Crystal, Space group, System, Method, "Trap depth of the deepest defect level, relative to the nearest band edge [eV]", Depth of the donor charge transition level from the CBM [eV], Acceptor ionization energy [eV], Formation energy of H_i⁺ at the VBM [eV]
TiGeTe6, No. 12, interstitial hydrogen (H_{i}), "r2SCAN+rVV10, against HSE06's band edges", 0.11, 0.11, 0.45, 1.30